Computed values

| Compound | Symmetry | Case | Method | Remark | Result |
|---|---|---|---|---|---|
| low-density amorphous InGaZnO4 (5.24 g/cm³) | - | In atom (with a share of the trapped electrons; neighbours O at 2.07, 2.22 and 2.26 Å; nearest metal In at 2.81 Å; 4.02 Å from the defect) at an O vacancy holding one H (charge -1; as H on metal; the missing O was bonded to 2 Ga and 1 Zn; nearest metals Ga at 1.8 Å, Zn at 2.0 Å, Ga at 2.8 Å, Zn at 3.1 Å and Zn at 3.6 Å) | r²SCAN ΔSCF | not checked against measurements; a learned potential made the glass; it may ionize in a larger cell; metals trap two of the electrons, and in HSE06 such forms are almost never as stable as charge +1; without the cell's charged background, about 0.2 eV higher per unit of positive charge | In 3d BE shift vs. mean In BE of the defect-free film -0.54 eV |
| bixbyite diindium trioxide | Ia-3, #206 | Si_In-O_i associate, charge +1, on the In site with 6 O at 2.13 to 2.23 Å, atom: In with 6 O at 2.11 to 2.51 Å, 3.2 Å from the defect | r²SCAN ΔSCF | such values missed their lab check, which had only other elements | indium 3d core-electron binding energy minus its value at the same site in the defect-free lattice 0.47 eV; In 3d core-level binding energy shift relative to the average over In sites in the perfect crystal 0.49 eV; initial-state In 3d binding-energy shift with respect to the corresponding site in the pristine crystal 0.49 eV; core-hole screening component of the indium 3d XPS chemical shift vs. the same crystallographic site in the defect-free crystal -0.02 eV |
| amorphous HfO2 on amorphous InGaZnO4 | - | In atom (bonded to 5 O at 2.19 to 2.35 Å and 1 Ga at 2.96 Å; 1.9 Å from the defect's centre; 4.7 Å into the amorphous InGaZnO4 from the interface) at an O vacancy (charge 0; 6.5 Å into the amorphous InGaZnO4 from the interface) in a stack | PBEsol ΔSCF on HSE06 geometries | atoms' shifts narrowly missed their lab check; one small model of the interface | In 3d core-level shift relative to the same atom in the defect-free structure 0.06 eV; initial-state In 3d binding energy shift relative to the same atom in the defect-free structure 0.47 eV; core-hole screening contribution to the In 3d shift with respect to the same atom in the absence of the defect -0.41 eV |
| amorphous In-Ga-Zn oxide (In:Ga:Zn = 10:1:1) | - | In atom (with a share of the trapped electrons; neighbours O at 2.16, 2.23, 2.33 and 2.64 Å; nearest metal In at 3.03 Å; 3.27 Å from the defect) at an O vacancy holding one H (charge -1; as H on metal; the missing O was bonded to 2 In and 1 Ga; nearest metals Ga at 2.0 Å, In at 2.7 Å, In at 3.0 Å, In at 3.1 Å and In at 3.4 Å) | HSE06 ΔSCF on r²SCAN geometries | not checked against measurements; a learned potential made the glass; it may ionize in a larger cell; metals trap two of the electrons, and in HSE06 such forms are almost never as stable as charge +1; includes a lasting rearrangement of the glass; without the cell's charged background, about 0.2 eV higher per unit of positive charge | In 3d BE shift vs. mean In BE of the defect-free film -0.61 eV |